DFT results

## Zn2PF in P-6m2
r2SCAN+D3(BJ) results
formation energy: -1.00 eV/atom

## Ca<sub>3</sub>ZrTi<sub>2</sub>O<sub>9</sub> in P4/mmm, no. 123
DFT (PBEsol) results
hole mass (harmonic mean over directions): 1.614 m_e

## YSc<sub>2</sub>Ga<sub>2</sub>N<sub>5</sub> in R3m, no. 160
DFT (PBE) results
density: 5.648 g/cm³
mean distance to the nearest neighbour: 2.231 Å
lattice constant a: 3.215 Å
lattice constant c: 38.26 Å
mean distance from the Ga site to its 6 nearest neighbours: 2.205 Å

## GeBi<sub>2</sub>Te<sub>4</sub> in R-3m, no. 166, -3% (0001) biaxial strain
GFN1-xTB (tight binding) results
energy relative to the unstrained cell: 10.00 meV/atom
mean in-plane stress, positive in tension: -1.919 GPa

## Li<sub>2</sub>MnCoAs<sub>2</sub> in P-4m2, no. 115, uniaxial [100] strain of +0.8%
DFT (PBE) results
remark: doubtful
density of states within about 0.2 eV of the Fermi level: 0.585 states/eV per atom
spin polarisation near the Fermi level: -10.63 %
largest spin moment on one atom: 2.377 μB
energy relative to the unstrained cell: 0.187 meV/atom
uniaxial stress, positive in tension: 0.821 GPa

## Zr3SnS8, sheet
hybrid DFT (HSE06) results
theoretical band gap: 0.89 eV

## Hf<sub>2</sub>TiN<sub>3</sub> in P-3m1, no. 164, -1.5% (0001) biaxial strain
DFT (PBEsol) results
lattice constant a: 3.082 Å
lattice constant c: 7.688 Å
density: 11.73 g/cm³
mean distance to the nearest neighbour: 2.179 Å
shortest distance from Hf to its first shell of neighbours: 2.205 Å
longest distance from Hf to its first shell of neighbours: 2.229 Å

## CuPt-ordered InGaSb<sub>2</sub>
PET-OMAD-S (machine-learned potential) results
lowest optical phonon at the zone centre (negative if imaginary): 37.82 cm⁻¹